As measured, Cu0.4Au0.6 (alloy) has a mean surface energy of 0.91 J/m² (1123 K). A (110)-oriented surface of tetragonal Cu₂Au₃ in No. 139 (6.0 Å film) was studied in HSE06 (remark: doubtful: it includes the strain energy of another functional's geometry), where its surface energy per unit area equals 1.1 J/m2. A (100)-oriented surface of monoclinic SnCu₂Ca₂ in No. 15 (14.1 Å film) was studied in PET-OMAD-S (machine-learned potential), where its surface energy per unit area equals 0.8 J/m2.